1. β-trigermanium tetranitride (No. 176), (0001) plane strained biaxially by -2.4%: DFT (PBEsol) average volume per atom 11.9 A^3/atom